DFT results

Compound; Symmetry; Method; Crystal density [g/cm³]; Decomposition energy ΔE_d (compound minus competing phases) [meV/atom]; Cohesive energy E_c [eV/atom]
GaIrLiTa; F-43m; r2SCAN meta-GGA; 13.05; -103; 5.53